Simulation summary

At the HSE06 hybrid DFT level, NaC3ON3 (Pbca, no. 61) shows a calculated band gap E_g of 3.70 eV. According to BEEF-vdW, on RPBE's structures, a (100)-oriented rock salt titanium carbide surface has an adsorption energy ΔE_H calculated with the BEEF-vdW functional of -0.39 eV. According to a learned potential, on slabs that it relaxed and DFT didn't, BaLaO (P4/nmm, no. 129) has a mean surface energy γ of the equilibrium morphology (slabs relaxed by ML force field, not by DFT) of 0.51 J m-2, a Wulff area fraction of the main facet family from slabs relaxed with a machine-learning potential but not with DFT of 61 %, an equilibrium crystal shape (ECS) flatness (slabs relaxed by ML potential, not DFT) of 1.331, an elongation of the Wulff construction from slabs optimized with a machine learning interatomic potential but not with DFT of 1 and a Wulff shape sphericity (MLIP-relaxed slabs, no DFT relaxation) of 0.92. At the r2SCAN meta-GGA level, a neutral Y monovacancy in YZrCo6 (R3m, no. 160) shows a total magnetic moment change ΔM upon vacancy formation of 3.28 μ_B. At the r2SCAN meta-GGA level, ZrCoGe3 (Cmmm, no. 65) shows a crystal density of 7.42 g cm⁻³, a signed distance to the hull of all other phases (positive above) of 60 meV/atom, a crystal binding energy relative to isolated atoms of 4.77 eV per atom and an electronic DOS g(E_F) of 0.30 per eV per atom. According to HSE06 hybrid DFT, CuCd2AlTe4 (I-42m, no. 121) has a calculated minimum vertical gap between the valence and conduction bands of 1.84 eV. At the r2SCAN meta-GGA level, Mg4Al6O12Se (I-43m, no. 217) shows a V/N of 13.8 Å3/atom. At the r2SCAN meta-GGA level, the (132) surface of Mn6Co5Ge (Cmmm) shows a surface energy per unit area of 2.15 J m-2. At the r2SCAN meta-GGA level, the (010) surface of Y7In3N2 (Cmmm) shows an O adsorption energy (r2SCAN) of -1.699 eV. At the r2SCAN meta-GGA level, MgF2 (Pbcn) shows an electronic contribution to the dielectric constant of 1.97, a min. optical phonon freq. (Γ point) of 149 cm^-1 and a highest Γ-point phonon frequency including LO–TO splitting of 625 cm^-1. When MgF2 (rutile, P42/mnm) is measured, the electronic permittivity is 1.91. At the r2SCAN meta-GGA level, RbTlSe3 (Cmc21, no. 36) shows a V/N of 32.3 Å3/atom. At the r²SCAN+U level, Bi7Cu16CrO32 (C2, no. 5) shows a formation energy per atom of -0.98 eV per atom. According to r2SCAN meta-GGA, PdTl2As (R3m, no. 160) has a crystal density of 9.22 g cm⁻³, a signed distance to the hull of all other phases (positive above) of 8 meV/atom, a crystal binding energy relative to isolated atoms of 2.97 eV per atom and an electronic DOS g(E_F) of 0.24 per eV per atom. At the r²SCAN+U level, Cs4Fe2O5 (C2/c, no. 15) shows an equilibrium crystal shape (ECS) elongation of 1.56, a Wulff shape flatness of 2.028, a fraction of the Wulff shape covered by the predominant {hkl} family of 62 %, an average surface energy of the equilibrium crystal shape of 0.29 J m-2, a formation energy of a 5 nm nanoparticle of -1.596 eV per atom and a sphericity of the Wulff shape of 0.79. According to r²SCAN, against HSE06's band edges, Cl in an interstitial position in Zn4SeS3 (R3m, no. 160) has an E_C − E_D of 1.30 eV, a defect acceptor level above the valence band edge of 1.42 eV and an ionization energy of the deepest defect level, measured from the nearer band edge of 1.30 eV. According to r²SCAN+D4, LiH2SeI (P21, no. 4) has a modulus of elasticity in shear of 4 GPa and an elastic modulus of 10 GPa.